Simulation summary

Cd5HgSSe5 (R3) by PET-MAD-S 1.6 (machine-learned potential) → average volume per atom 28.4 Å^3/atom
ordered W1.5Mo3.5Ta (#71) by HISS → average volume per atom 15.8 Å^3/atom
ZrTaAg (#129) by r2SCAN → phonon-limited basal-plane resistivity at 300 K 27.67 μΩ-cm, phonon contribution to the c-axis resistivity at 300 K 40.75 μΩ-cm, electron-phonon coupling strength λ 0.636, electron mean free path λ (300 K) 3.930 nm
Ta3RuN4 (#164) by PET-MAD-S 1.6 (machine-learned potential) → average volume per atom 10.5 Å^3/atom
TiMoRuPt (#47) by r²SCAN+SOC → average DOS within approximately ±0.2 eV of the Fermi level 0.940 states/eV per atom, average electron speed at the Fermi level 4.559 10⁵ m/s
Rb2KAu3Bi2 (#166), P = 1 GPa by vdW-DF-cx → average volume per atom 30.9 Å^3/atom
Ta2TiIr (#225) by PBEsol (remark: without LO-TO splitting) → ω_max(Γ) 266 cm^-1
ordered Cs0.75K0.25H (#65) by r2SCAN → ε_s 10.0
In2SnPb (#119), +1% axial strain in the [010] direction by PBEsol+D3(BJ) (remark: doubtful) → average electron speed at the Fermi level 9.641 10⁵ m/s
Mo6PtAg (#200) by EAM (force field) → lowest zone-center optical phonon frequency (negative if imaginary) 100.1 cm^-1
Ta3Cr (#123), biaxially strained by -2% in the (100) plane by PET-OMat-S (machine-learned potential) → lowest zone-center optical phonon frequency (negative if imaginary) 90.66 cm^-1
CuBiTiS4 (Imma) by HSE06 (remark: doubtful) → calculated band gap 0.41 eV